formula; space group; case; method; result
MoTa₃; P2₁/m; (010) surface plane, slab thickness = 9.2 Å; HSE; E_vac − E_F 4.9 eV
Pt₂YMgSi₂; P3̄m1; (112̄0) surface plane, slab thickness = 10.5 Å; GGA-PBEsol; D(E) averaged from about 0.2 eV below to about 0.2 eV above E_F 0.538 states/eV per atom
Hf₅S₈; R3̄m; substitutional Cl on the S site (3-fold site), 1 out of 16; GGA-PBEsol; energy of substitution 0.2 eV
AlMnSi; I4mm; -; GGA-PBEsol; "elastic stiffness c33 289.6 GPa; elastic stiffness c44 194.3 GPa; Poisson's ratio (Hill) 0.186; v_L (polycrystal) 8.556 km s⁻¹; speed of sound (shear waves, polycrystal) 5.316 km s⁻¹; Θ_D (elastic) 764.0 K"